Simulation summary

| Crystal | Method | Remark | Result |
|---|---|---|---|
| LaMg3(110)/B6P(10-11) contact | r²SCAN+rVV10 with HSE06 band edges | this method failed a lab check: a barrier's change between two metals on one substrate | electron barrier 1.24 eV; hole barrier 1.97 eV |
| Lu(0001)/BaHfN2(001) contact | r²SCAN+rVV10 with HSE06 band edges | this method failed a lab check: a barrier's change between two metals on one substrate | electron barrier 0.07 eV; hole barrier 2.07 eV |
| 4H-SiC/a-Si0.6Ti0.4O1.71N0.19 interface | r2SCAN | a learned potential made the glass | insulator density 2.499 g/cm³; insulator's optical permittivity 2.990 |
| BiGaO3/CaTiO3, coherently strained to (001)-oriented SrTiO3 | a dielectric-dependent hybrid + SOC | this method failed a lab check: barrier for electrons | electron barrier from the first layer into the second -0.264 eV |
| Ag3AsS4(010) deposited on La2SiO5(10-1) | r²SCAN+rVV10 | - | work of separation 0.44 J/m²; shortest distance across 2.26 Å; interface dipole 0.63 eV |
| Pt2Si(101) deposited on AlF3(01-12) | r²SCAN+rVV10 | - | shortest distance across 2.52 Å; interface dipole -0.03 eV |
| 1L WSi2N4 on a Cr(110) electrode | r²SCAN+rVV10 with HSE06 band edges | this method failed a lab check: a barrier's change between two contacts, against spectra | electron barrier 0.448 eV; hole barrier 2.246 eV |
| CoGa3 on InAs(110) | r2SCAN | - | interface energy 0.79 J/m² |
| cubic HfO2(111) (distorted by relaxation) deposited on hexagonal Co(0001) | r²SCAN+rVV10 | this method missed its lab check | electronic permittivity of the film along the normal 4.81 |
| largely disordered PtTl on amorphous Al2O3 with 2 O/nm² between them | r²SCAN with HSE06 band edges | a learned potential made the glass; doubtful | hole barrier 3.285 eV |
| NiAl(110) on SiO2(001) (α-cristobalite structure) | r²SCAN+rVV10 with HSE06 band edges | - | electron barrier 3.08 eV |
| HfW2(110)/Dy2O3(110) contact | r²SCAN+rVV10 with HSE06 band edges | this method failed a lab check: a barrier's change between two metals on one substrate; 4f levels left out | electron barrier 1.32 eV; hole barrier 4.17 eV |